[LDA] L12 Pt3Ag (remark: doubtful): mean Fermi speed = 3.935 10⁵ m/s
[PBEsol] TiIn (space group Pmma) (remark: doubtful): mean Fermi speed = 2.069 10⁵ m/s
[r2SCAN] Ca2NiCu (space group R3m) (remark: doubtful): mean Fermi speed = 4.137 10⁵ m/s
[WC] TaNbWRu (space group F-43m): mean Fermi speed = 3.566 10⁵ m/s